Within HSE06, AgMgBr₃ (P3̄1m) is found to have a calculated E_gap of 4.00 eV.